First-principles data

r²SCAN run on HfPd6Sn (P4/mmm), on the lattice of HfRh6Sn finished: density of states within about 0.2 eV of the Fermi level = 0.178 states/eV per atom
PBEsol+SOC run on manganese aluminum (P4/mmm), uniaxially strained by +3% along [110], zero transverse strain finished: density of states within about 0.2 eV of the Fermi level = 0.557 states/eV per atom, largest spin moment on one atom = 2.307 μB, largest orbital moment on one atom, in size = 0.031 μB; vs experimental value: unstrained MnAl (τ, P4/mmm): ordered moment = 1.94 μB (for Mn)